Q: What does r2SCAN give for Sb on Al's site in wurtzite AlN (space group P63mc) (charge -2)?
A: The smallest eigenvalue of the on-site force-constant matrix of Sb is 14.6 eV/Å², the intermediate principal on-site spring constant k_mid of antimony is 15.4 eV/Å² and the on-site force constant of Sb along the stiffest direction is 15.5 eV/Å².